Simulation summary

Crystal	Symmetry	Case	Functional	Remark	Result
GaScO3	R3c	-	DFT-PBEsol	-	ρ_calc 5.088 g/cm³; average nearest-neighbour interatomic distance 1.960 Å; a 5.173 Å; c-axis length 13.75 Å; average distance between Sc and its 6 nearest neighbours 2.114 Å; average distance between Ga and its 6 nearest neighbours 2.022 Å
HfTiGe2Si2	C2	-	DFT-PBE	-	shortest interatomic distance 2.624 Å
orthorhombic platinum silicide	Pnma	neutral silicon interstitial, 32-atom cell	DFT-PBEsol	-	density of electronic states g(E) within roughly 0.4 eV on either side of the Fermi level 0.314 states/eV per atom
NiPdGeSi	P21/m	(010) surface, 3.4 Å film	DFT-PBE	doubtful: it includes the strain energy of another functional's geometry	surface energy 1.09 J/m²
Sn3Ag5PdCo3	P3m1	-	DFT-PBEsol	-	ρ_calc 10.16 g/cm³; average nearest-neighbour interatomic distance 2.651 Å; a 4.452 Å; c-axis length 11.22 Å; average distance between Co and its 8 nearest neighbours 2.715 Å; average distance between Pd and its 8 nearest neighbours 2.742 Å
Ni2In3	P-3m1	(0001) surface, 10.5 Å film	DFT-PBEsol	-	work function Φ 4.17 eV
ZrTiSi2	P21/m	-	PET-MAD-S 1.6 (machine-learned potential)	-	GH 93.53 GPa; Hill-averaged Young's modulus 227.5 GPa
Si3H	-	freestanding sheet, with F for the outermost H	vdW-DF2	-	calculated direct band gap 1.498 eV